[r2SCAN+rVV10] wurtzite-derived BeSiN2, partner: Ag(111): work of adhesion to Ag(111) (r2SCAN+rVV10) = 1.53 J/m^2